First-principles data

tetragonal SrPbTi2O6 (P4/mmm), under biaxial strain of +2.25% in the (001) plane, other dimensions fixed; PET-MAD-S 1.6 (machine-learned potential); wavenumber of the lowest-lying optical phonon at the Brillouin zone centre (negative if imaginary) -232.0 cm^-1